Simulation summary

Ga4RhNi2La (space group R-3m, rhombohedral) by r²SCAN => plasma frequency 3.98 eV, rms Fermi velocity 5.04 ×10⁵ m/s, resistivity times mean free path 16.2 ×10⁻¹⁶ Ω m², lowest plasma frequency 2.66 eV, highest plasma frequency 4.50 eV, resistivity times mean free path along best axis 13.2 ×10⁻¹⁶ Ω m²